Simulation summary

Q: What does PBEsol give for RuPdNiSi6 (Imm2)?
A: The N(E) within ~0.2 eV of EF is 0.233 states/eV per atom.

Task: estimate the PET-OMat-S (machine-learned potential) result for Pb6S3SeTe2 (P2/m) (under biaxial strain of +1.5% in the (001) plane).
Answer: strain energy 2.419 meV atom⁻¹ and average in-plane stress (tensile positive) 0.841 GPa

Q: What does LDA give for BaSrRu2O6 (Fm-3m) (remark: doubtful: it includes the strain energy of another functional's geometry)?
A: The ΔHf is -2.18 eV per atom.

Task: estimate the SevenNet-l3i5 (machine-learned potential) result for HfGe2SiO8 (Pmmm).
Answer: atomic volume 10.2 Å³/atom

Task: estimate the PBEsol result for Hg2AsI (R3m) (under biaxial strain of +0.8% in the (0001) plane).
Answer: N(E) within ~0.2 eV of EF 0.089 states/eV per atom, strain energy 1.108 meV atom⁻¹ and average in-plane stress (tensile positive) 0.673 GPa

Task: estimate the MACE-MPA-0 (machine-learned potential) result for Ba6AgIn (P-6m2).
Answer: ΔHf -0.06 eV per atom

Q: What does PBEsol give for ordered Mg0.5Zn0.5SiO3 (R3) (under biaxial strain of +0.5% in the (10-10) plane)?
A: The electron effective mass is 0.38 m0.

Task: estimate the optB88-vdW result for Hf3SSe5 (R3) (+1% biaxial strain in the (0001) plane).
Answer: electron effective mass 0.55 m0

In experiments on SiO2 (amorphous), the electron mass is 0.5 m_e (film, tunnelling effective mass, thermally grown thin oxide, Fowler-Nordheim tunnelling).
Q: What does r2SCAN+D4 give for SiO2 (C2)?
A: The electron effective mass is 0.58 m0.

Q: What does PBE give for ordered Sc0.75Al0.125In0.125N (P2/m) (uniaxial [010] strain of +0.5%)?
A: The atomic volume is 11.4 Å³/atom.

When BiFeO3 (R3c) is measured, the ordered moment is 3.75 μB (for Fe).
Task: estimate the r2SCAN+rVV10 result for BiFeO3 (R3m).
Answer: maximum local spin moment 3.951 μB

Q: What does EAM (force field) give for C14 TiFe2 (uniaxial [11-20] strain of +3%)?
A: The strain energy is 7.879 meV atom⁻¹ and the axial stress under uniaxial loading (tensile positive) is 6.197 GPa.